Simulation summary

DFT (r2SCAN) gives Si$_{\mathrm{Ge}}$ (next to 6 Fe and 3 Mn) in Fe1 Ge1 Mn1 in P31m, No. 157 (1 in 9) a cell parameter a of 6.526 Å, a c-axis length of 3.174 Å, an average bond length at the dopant site (9 nearest neighbors) of 2.372 Å and a ΔV$_{atom}$/V$_{atom}$ of -0.745 %.

DFT (r2SCAN) gives K1 Na2 P1 in Pmmn, No. 59 a cell parameter a of 4.924 Å, a lattice constant b of 6.468 Å and a c-axis length of 7.026 Å.

hybrid DFT (HSE06) gives CsKMg2As2 in P4mm a cell parameter a of 4.588 Å, a c-axis length of 8.482 Å, a crystallographic density D$_x$ of 3.445 g/cm^3, an average nearest-neighbor distance of 2.998 Å and an average distance between As and its 4 nearest neighbours of 2.726 Å.

DFT (r2SCAN) gives N substituting for C (site 2 of 3) in GeSi5C5Sn in P3 (1 in 30) a cell parameter a of 5.675 Å, a c-axis length of 5.421 Å, an average bond length at the dopant site (4 nearest neighbors) of 1.958 Å and a ΔV$_{atom}$/V$_{atom}$ of -0.068 %.

hybrid DFT (HSE06) predicts that S$_{\mathrm{O}}$ (next to 1 Bi) in Ba2 Bi1 K1 O5 in Immm, No. 71 (1 in 20) has a cell parameter a of 4.296 Å, a lattice constant b of 6.595 Å, a c-axis length of 12.21 Å, an average distance from the dopant site to its nearest neighbor of 2.501 Å and a ΔV$_{atom}$/V$_{atom}$ of 2.932 %.

DFT (r2SCAN) gives Ru6 Sb1 Ti5 in Immm, No. 71 a cell parameter a of 4.359 Å, a lattice constant b of 6.169 Å and a c-axis length of 13.11 Å.

DFT (r2SCAN) gives Ir$_{\mathrm{Pt}}$ in Pt2 Yb1 in Fd-3m, No. 227 (1 in 16) a cell parameter a of 7.610 Å, an average bond length at the dopant site (6 nearest neighbors) of 2.656 Å and a ΔV$_{atom}$/V$_{atom}$ of -0.315 %.

rVV10 gives P$_{\mathrm{Te}}$ (site 3 of 4) in Mo2 Te8 V1 W1 in Pmm2, No. 25 (1 in 16) a cell parameter a of 3.589 Å, a lattice constant b of 13.98 Å, a c-axis length of 6.233 Å, an average bond length at the dopant site (3 nearest neighbors) of 2.389 Å and a ΔV$_{atom}$/V$_{atom}$ of -1.755 %.

DFT (r2SCAN) gives Ag4 Al1 Cu3 in P3m1, No. 156 a cell parameter a of 2.806 Å and a c-axis length of 17.64 Å.

DFT (r2SCAN) gives Si$_{\mathrm{Al}}$ in Al1 As2 In3 Sb2 in C2, No. 5 (1 in 5) a cell parameter a of 8.821 Å, a lattice constant b of 12.43 Å, a c-axis length of 6.241 Å, an average bond length at the dopant site (4 nearest neighbors) of 2.518 Å and a ΔV$_{atom}$/V$_{atom}$ of 0.368 %.

DFT (r2SCAN) gives Ir4Ga3Al in P4/mmm a cell parameter a of 2.984 Å and a c-axis length of 12.36 Å.

DFT (r2SCAN) predicts that Sb$_{\mathrm{Hf}}$ in δ-HfN (1 in 27) has a cell parameter a of 4.541 Å, an average bond length at the dopant site (6 nearest neighbors) of 2.322 Å and a ΔV$_{atom}$/V$_{atom}$ of 1.085 %.

DFT (r2SCAN) gives Ca$_{\mathrm{Ba}}$ (site 2 of 2) in 9R-BaRuO$_3$ in R-3m, No. 166 (1 in 6) a cell parameter a of 5.737 Å, a c-axis length of 21.52 Å and a ΔV$_{atom}$/V$_{atom}$ of -0.812 %.

hybrid DFT (HSE06) predicts that Cs1 Nb1 O8 P2 in C2/m, No. 12 has a cell parameter a of 8.853 Å, a lattice constant b of 5.235 Å and a c-axis length of 9.029 Å.

DFT-PBEsol gives Sc substituting for Pt in L10 CoPt in P4/mmm (1 in 16) a cell parameter a of 2.662 Å, a c-axis length of 3.672 Å, an average bond length at the dopant site (12 nearest neighbors) of 2.673 Å and a ΔV$_{atom}$/V$_{atom}$ of 0.480 %.

DFT (r2SCAN) predicts that Cr$_{\mathrm{V}}$ (8-fold site) in B1 Ge3 V5 in P6$_3$/mcm, No. 193 (1 in 20) has a cell parameter a of 7.295 Å, a c-axis length of 4.895 Å, an average bond length at the dopant site (8 nearest neighbors) of 2.500 Å and a ΔV$_{atom}$/V$_{atom}$ of -0.415 %.

hybrid DFT (HSE06) gives Se$_{\mathrm{S}}$ (site 1 of 3) in Ga1 Li5 S4 in P2$_1$/m, No. 11 (1 in 16) a cell parameter a of 6.262 Å, a lattice constant b of 7.828 Å, a c-axis length of 6.880 Å, an average bond length at the dopant site (7 nearest neighbors) of 2.588 Å and a ΔV$_{atom}$/V$_{atom}$ of 0.885 %.

DFT (r2SCAN) gives Al$_{\mathrm{Cd}}$ in Cd2 Se4 Sn1 in I-42m, No. 121 (1 in 10) a cell parameter a of 5.986 Å, a c-axis length of 11.50 Å, an average bond length at the dopant site (4 nearest neighbors) of 2.416 Å and a ΔV$_{atom}$/V$_{atom}$ of -1.908 %.

DFT (r2SCAN) predicts that Sn$_{\mathrm{Se}}$ (site 1 of 3) in Cu2 Mg1 Se4 Si1 in Pmn2$_1$, No. 31 (12.5% Sn) has a cell parameter a of 7.814 Å, a lattice constant b of 6.997 Å, a c-axis length of 6.644 Å, an average bond length at the dopant site (4 nearest neighbors) of 2.664 Å and a ΔV$_{atom}$/V$_{atom}$ of 3.342 %.

DFT (r2SCAN) gives Ag1 Pt5 Si1 in P4/mmm, No. 123 a cell parameter a of 3.921 Å and a c-axis length of 7.116 Å.

DFT (r2SCAN) gives YSc2Pd4In in R-3m a cell parameter a of 4.714 Å, a c-axis length of 23.15 Å, a crystallographic density D$_x$ of 8.043 g/cm^3, an average nearest-neighbor distance of 2.814 Å and a closest atom–atom distance of 2.785 Å.

DFT (r2SCAN) predicts that Nb$_{\mathrm{Ta}}$ (site 3 of 5) in C8 Ta5 Ti3 in R3m, No. 160 (6.67% Nb) has a cell parameter a of 3.127 Å, a c-axis length of 61.10 Å, an average bond length at the dopant site (6 nearest neighbors) of 2.231 Å and a ΔV$_{atom}$/V$_{atom}$ of 0.045 %.

DFT (r2SCAN) gives Ti$_{\mathrm{Y}}$ in Cu1 O8 W2 Y1 in P2/c, No. 13 (1 in 4) a cell parameter a of 4.971 Å, a lattice constant b of 5.837 Å, a c-axis length of 10.78 Å, an average bond length at the dopant site (6 nearest neighbors) of 2.080 Å and a ΔV$_{atom}$/V$_{atom}$ of -2.767 %.

DFT (r2SCAN) gives Hg5 Mg2 Te7 in Cm, No. 8 a cell parameter a of 8.022 Å, a lattice constant b of 4.630 Å and a c-axis length of 26.53 Å.